First-principles data

crystal & space group & system & functional & result \\
\hline
Mn3 Ni3 Sn2 & Amm2 & (001) biaxial strain, ε$_{∥}$ = +2.4%, ε$_{⊥}$ = 0 & DFT-PBEsol & mean distance to the nearest neighbour 2.536 Å; shortest distance from Ni to its first shell of neighbours 2.498 Å; longest distance from Ni to its first shell of neighbours 2.912 Å \\
In2 Te3 & - & ultrathin sheet, biaxial strain ε$_{∥}$ = +2% & DFT-PBEsol & mean distance to the nearest neighbour 2.923 Å; height between the outermost atoms 6.878 Å; shortest distance from Te to its first shell of neighbours 2.869 Å; longest distance from Te to its first shell of neighbours 3.140 Å \\
perovskite-type RbNbO3 & Amm2 & -4.5% biaxial strain in the (001) plane, other dimensions held & DFT-PBEsol & mean distance to the nearest neighbour 2.053 Å; shortest distance from O to its first shell of neighbours 1.869 Å; longest distance from O to its first shell of neighbours 1.923 Å \\
Mg1 Si8 Zr11 & P4/m & fixed MgTi$_{11}$Si$_{8}$ cell & DFT-PBE & mean distance to the nearest neighbour 2.485 Å; mean distance from the Zr site to its first shell of neighbours 2.681 Å \\
1T-TaSe$_{2}$ & P$\bar{3}$m1 & (0001) biaxial strain, ε$_{∥}$ = +2%, ε$_{⊥}$ = 0 & rev-vdW-DF2 & mean distance to the nearest neighbour 2.618 Å; shortest distance from Ta to its first shell of neighbours 2.618 Å; longest distance from Ta to its first shell of neighbours 2.618 Å \\
In2HfGeO7 & Cm & on the lattice of In2HfSiO7 & DFT-PBEsol & mean distance to the nearest neighbour 1.874 Å; mean distance from the Ge site to its 4 nearest neighbours 1.755 Å \\
Ga2 O5 Zn2 & P6$_{3}$/mmc & fixed Zn$_{2}$In$_{2}$O$_{5}$ cell & DFT-PBE & mean distance to the nearest neighbour 2.086 Å; mean distance from the Ga site to its first shell of neighbours 2.141 Å \\
ordered In$_{1.5}$Ga$_{0.5}$O$_{3}$ & R3 & (0001) biaxial strain, ε$_{∥}$ = +1.5%, ε$_{⊥}$ = 0 & DFT-PBEsol & mean distance to the nearest neighbour 2.070 Å; shortest distance from O to its first shell of neighbours 1.995 Å; longest distance from O to its first shell of neighbours 2.297 Å \\
Cd1 Ni1 O2 & P3m1 & fixed CdZnO$_{2}$ cell & DFT (LDA) & mean distance to the nearest neighbour 1.977 Å; mean distance from the Ni site to its 4 nearest neighbours 1.955 Å \\
Au1 Rb1 Te2 & P6$_{3}$/mmc & fixed RbYTe$_{2}$ cell & DFT-PBEsol & mean distance to the nearest neighbour 3.134 Å; mean distance from the Au site to its 6 nearest neighbours 2.900 Å \\
Ag1 Cu1 O1 & Cmcm & (100) biaxial strain, ε$_{∥}$ = +3%, ε$_{⊥}$ = 0 & DFT-PBEsol & mean distance to the nearest neighbour 2.007 Å; shortest distance from O to its first shell of neighbours 1.824 Å; longest distance from O to its first shell of neighbours 1.824 Å \\
GeSiO4 & P-421m & +2% biaxial strain in the (001) plane, other dimensions held & DFT-PBEsol & mean distance to the nearest neighbour 1.801 Å; shortest distance from O to its first shell of neighbours 1.785 Å; longest distance from O to its first shell of neighbours 1.940 Å \\
SnSi2 & C2/m & on the lattice of GeSi2 & DFT-r2SCAN & mean distance to the nearest neighbour 2.332 Å; mean distance from the Sn site to its 4 nearest neighbours 2.587 Å \\
Cr1 Hf1 N2 & P4/mmm & fixed TiCrN$_{2}$ cell & DFT-PBEsol & mean distance to the nearest neighbour 2.066 Å; mean distance from the Hf site to its 6 nearest neighbours 2.075 Å \\
ordered PtGe$_{0.25}$Si$_{0.75}$ & Pm & (100) biaxial strain, ε$_{∥}$ = -3.6%, ε$_{⊥}$ = 0 & DFT-r2SCAN & mean distance to the nearest neighbour 2.407 Å; shortest distance from Pt to its first shell of neighbours 2.389 Å; longest distance from Pt to its first shell of neighbours 3.011 Å \\
O9 Sr3 Ti2 Zr1 & P$\bar{3}$m1 & uniaxially strained by +3% along [0001], zero transverse strain & DFT (LDA) & mean distance to the nearest neighbour 2.112 Å; shortest distance from Sr to its first shell of neighbours 2.729 Å; longest distance from Sr to its first shell of neighbours 3.006 Å \\